AgTcO3 (R-3c) / r2SCAN / E$_f$ -1.10 eV/atom
TiNbMo (P3m1, no. 156) / PBEsol / E$_f$ -0.07 eV/atom
GeSO$_4$ (Pnma, no. 62) / HSE06 / E$_f$ -1.29 eV/atom
CoSn$_8$ (P$\bar{6}$2m, no. 189) / r2SCAN+rVV10 / E$_f$ 0.13 eV/atom
KBaBiHfO$_6$ (F$\bar{4}$3m, no. 216) / r2SCAN / E$_f$ -2.47 eV/atom
CaAs (P$\bar{6}$2m, no. 189) / r2SCANh / E$_f$ -1.30 eV/atom
V5O12 (Pmmn) / r2SCAN / E$_f$ -2.46 eV/atom
LuCo15Ga16 (Fm-3m) / r2SCAN / E$_f$ -0.15 eV/atom
Cu$_3$ZnInSnO$_6$ (P$\bar{6}$c2, no. 188) / HSE06 / E$_f$ -1.20 eV/atom
Cd3ZnTe4 (Pmn21) / r2SCAN+rVV10 / E$_f$ -0.52 eV/atom
Ni$_3$InSn$_4$Sb (P3m1, no. 156) / r2SCAN / E$_f$ -0.14 eV/atom
Yb6Cu22Zn (R3m) / r2SCAN / E$_f$ -0.16 eV/atom
Co$_2$Pt$_3$Ga (Cmmm, no. 65) / r2SCAN / E$_f$ -0.31 eV/atom
CoAl (Imma, no. 74) / r2SCAN / E$_f$ -0.40 eV/atom [experimental value: CoAl (ξ): formation enthalpy = -110 kJ/mol]
Rb$_{32}$AcTi$_7$O$_{31}$F (P1, no. 1) / r2SCAN / E$_f$ -2.20 eV/atom
Sr$_4$ScIrSb$_2$O$_{12}$ (R$\bar{3}$, no. 148) / r2SCAN / E$_f$ -2.51 eV/atom
Ba$_3$Tl$_2$P$_4$ (C2/c, no. 15) / r2SCAN / E$_f$ -0.79 eV/atom
Sr$_7$LaFeNb$_{15}$O$_{48}$ (P1, no. 1) / r2SCAN / E$_f$ -3.07 eV/atom
Sr$_{11}$CaGdBi$_{11}$Cu$_{12}$S$_{36}$ (Pm, no. 6) / r2SCAN / E$_f$ -1.12 eV/atom
TlNiAlBr$_6$ (P$\bar{1}$, no. 2) / r2SCAN / E$_f$ -1.02 eV/atom
Li2Ba2AgAsTe2 (P-3m1) / r2SCAN+rVV10 / E$_f$ -1.31 eV/atom
ordered In$_{0.5}$Ga$_{0.5}$Te (R3m, no. 160) / r2SCAN+rVV10 / E$_f$ -0.40 eV/atom
Mg17Co3O20 (I4/m) / HSE06 / E$_f$ -2.60 eV/atom
Sn$_2$GeO$_6$ (P2$_1$/c, no. 14) / r2SCAN / E$_f$ -1.81 eV/atom
delafossite AgScO2 (R-3m) / HSE06 / E$_f$ -2.39 eV/atom
Co5Ir4 (Cmcm) / r2SCAN / E$_f$ 0.03 eV/atom
NaMgAl3N4 (P-1) / HSE06 / E$_f$ -1.15 eV/atom
CaHgO$_2$ (R$\bar{3}$m, no. 166) / HSE06 / E$_f$ -1.77 eV/atom
La$_2$O$_2$Te (I4/mmm, no. 139) / BEEF-vdW / E$_f$ -3.04 eV/atom
Al3BO6 (Pnma) / r2SCAN+rVV10 / E$_f$ -3.19 eV/atom
GaAlSe$_3$ (Cc, no. 9) / r2SCAN+rVV10 / E$_f$ -0.83 eV/atom
Ac$_3$Si$_6$N$_{11}$ (Pmmn, no. 59) / r2SCAN / E$_f$ -1.48 eV/atom